Simulation summary

* O vacancy with added 2 H near the interface of La-doped HfO2/SiO2 on Si(001), interface 2 (first one between SiO$_2$ and HfO$_2$), 0.2 Å into a-HfO$_2$: HSE06 (remark: one site in one model; the passivant doesn't stay bonded at the defect; its depth differs with its charge; this method missed its lab check) isotropic part of the 139La hyperfine tensor at the atom with the largest spin, charge state +3 217.9 MHz